1. zinc-blende GaP (F-43m), at 0.5 GPa: GGA-PBEsol electron effective mass m* 0.32 m₀; vs experimental value: GaP (F-43m): electron mass = 0.25 m_e (n-type, cyclotron mass, B along [100], pulsed-field cyclotron resonance)
2. cubic BaCl₂ (Fm-3m), at 6 GPa: PBEsol+D3 (remark: doubtful) electron effective mass m* 1.25 m₀
3. Al₃AsSb₂ (P3m1), uniaxial [0001] strain of +3%, laterally clamped: WC (remark: doubtful: the gap is so narrow that the bands may be inverted) electron effective mass m* 0.08 m₀
4. In₂AlP₂As (P3m1): GGA-PBEsol electron effective mass m* 0.07 m₀